CO2 (R-3m, rhombohedral) (P = 1 GPa) was studied in mTASK, where its median energy of the optical transitions equals 11.50 eV.
Within r²SCAN, KTlCa2Br6 (R3, rhombohedral) is found to have a median energy of the optical transitions of 8.236 eV.
CuNbO3 (R-3, rhombohedral) was studied in PBEsol, where its median energy of the optical transitions equals 2.509 eV.
Within optPBE-vdW, LuCl3 (Pmmn, orthorhombic) is found to have a median energy of the optical transitions of 8.463 eV.
ordered Zn2Sn0.5Ge0.5O4 (C2/m, monoclinic) was studied in PBEsol, where its median energy of the optical transitions equals 8.447 eV.
Cu2ZnSiS4 (Pmn21, orthorhombic) was studied in mBJ, where its median energy of the optical transitions equals 6.852 eV.
Within PBEsol, La6IrO12 (R-3, rhombohedral) (remark: doubtful: two programs disagree under PBEsol) is found to have a median energy of the optical transitions of 6.052 eV.
Within PBEsol, NaCdF3 (R3c, rhombohedral) (+1% uniaxial deformation along [11-20]) is found to have a median energy of the optical transitions of 11.11 eV, an energy relative to the unstrained cell of 0.171 meV/atom and a uniaxial stress, positive in tension of 0.534 GPa.